## CsPuCl6 [P-31c]
r2SCAN+rVV10 results
hull distance: 64 meV per atom
E_coh per atom: 3.50 eV per atom
density: 3.67 g/cm³
formation energy per atom including spin-orbit coupling: -1.995 eV per atom

## Cs4GeO4 [P-1]
r²SCAN results
average Bader volume of Cs: 34.8 Å³
average Bader volume of Ge: 8.3 Å³
average Bader volume of O: 18.3 Å³

## TiGa10Sr3O20 [C2/m, no. 12]
r²SCAN results
energy spacing of the two uppermost valence bands: 0.05 eV

## La3Pt5Al6 [Pmmn]
r²SCAN results
cell volume per atom: 19 Å^3/atom

## NaCuNpSe3 [Cmcm]
r²SCAN results
average Na Bader charge: 0.88 e
average Cu Bader charge: 0.32 e
average Np Bader charge: 1.87 e
average Se Bader charge: -1.02 e

## BaSrZnGe [F-43m]
r²SCAN results
volume-normalised absorption cross-section of a small spherical particle in water over 400–700 nm: 20 μm²/μm³
volume-normalised absorption cross-section of a small spherical particle in water over 700–1350 nm: 5.9 μm²/μm³

## SeF [P1]
r2SCAN+rVV10 results
E_form: -1.1 eV per atom

## InRhGd [P-62m, no. 189]
r²SCAN results
remark: metallic, and in good metals electrons carry most of the heat
bulk-to-shear modulus ratio: 3.28
longitudinal speed of sound: 3.89 km/s
sound velocity vT (shear mode): 1.81 km/s
average elastic wave velocity vm: 2.04 km/s
θ_Debye: 218 K
minimum lattice thermal conductivity κ_min: 0.54 W/(m K)

## YMg2SnN [P4/mmm]
r²SCAN results
reflectivity at 450 nm: 48 %
reflectivity at 550 nm: 45 %
reflectivity at 633 nm: 43 %
reflectivity at 650 nm: 43 %

## CrFeLi4O6 [P1, no. 1]
HSE results
computed Eg^dir: 2.35 eV

## Fe6MnB2 [Immm, no. 71]
r²SCAN results
saturation magnetization: 2.22 T
spin polarisation at the Fermi level: -38 %

## Mg2Pd4GaSn [R-3m]
r²SCAN results
bare intraband plasma frequency ħω_p: 6.37 eV
minimum unscreened plasma energy over polarizations: 5.57 eV
lowest plasmon frequency: 14.71 eV
−ε1/ε2 at 633 nm: 2.3
solar energy absorption of an opaque layer: 27 %
luminous transmittance T_lum for a 10 nm thin film: 66 %

## Li5CrBr2Cl6 [Cmmm]
r2SCAN+U results
Cr–Cl nearest-neighbor distance: 2.38 Å
Li–Cl nearest-neighbor distance: 2.49 Å
Cr–Br nearest-neighbor distance: 2.51 Å

## C11H11F2NO3 [P21, no. 4]
r2SCAN+rVV10 results
conduction-band density-of-states effective mass: 8.4 m_0
effective DOS Nc (T = 300 K): 6.1e+20 per cm³
E_CB2 − E_CB1: 0.00 eV
hole eff. mass: 4.6 m_0
mh* (DOS): 7.8 m_0
300 K effective density of valence-band states NV: 5.5e+20 per cm³

## MnBaSbF [P4/nmm, no. 129]
r²SCAN results
mean atomic spin moment of manganese including its induced spin density: 4.64 μB

## MnPSe3 [C2/m]
r2SCAN+rVV10 results
second-order elastic constant C46: -1.3 GPa

## LiNaK2O2 [Ibam, no. 72]
r2SCAN shifted to the HSE06 gap results
direct absorption onset at α = 1 μm⁻¹: 4.37 eV
computed absorption onset energy minus bandgap: 0.10 eV
direct absorption onset at α = 10 μm⁻¹: 5.02 eV
direct optical absorption coefficient α at λ = 589 nm: 0.00 per μm
photovoltaic efficiency limit of a 0.5 μm film from direct optical transitions: 0.0 %

## Al3PdSc3Si2 [P-62m, no. 189]
r²SCAN results
imaginary part of the dielectric constant due to interband transitions at 0.5 eV: 34
imaginary part of the dielectric constant due to interband transitions at 0.75 eV: 16
imaginary part of the dielectric constant due to interband transitions at 1 eV: 23
imaginary part of the dielectric constant due to interband transitions at 1.25 eV: 23
imaginary part of the dielectric constant due to interband transitions at 1.5 eV: 23
imaginary part of the dielectric constant due to interband transitions at 2 eV: 23

## NiScIO6 [P-31c]
r²SCAN results
magnitude of the Ni spin magnetic moment with spin-orbit coupling: 1.70 μB

## MgPt3 [I4/mmm]
r²SCAN results
magnesium electric field gradient (Vzz): -0.12 ×10²¹ V/m²
EFG asymmetry parameter η at the Mg site: 0.00
magnitude of the Mg quadrupole coupling constant: 0.591 MHz
maximum magnesium nuclear quadrupole resonance (NQR) frequency: 0.177 MHz

## MgFeP [Pnma]
r²SCAN results
G: 65.4 GPa
E: 159 GPa
Poisson's ratio: 0.21
density: 4.31 g/cm³
bulk modulus (K): 91.7 GPa
universal anisotropy factor AU: 0.13

## Nb10Ti [C2/m, no. 12]
r²SCAN results
incompressibility: 168 GPa

## TiLa2N3 [C2/c, no. 15]
r²SCAN results
E_form: -1.6 eV per atom

## Ru5Zr4Y [P4/mmm, no. 123]
r²SCAN results
average interband ε₂ between 800 and 2500 nm: 27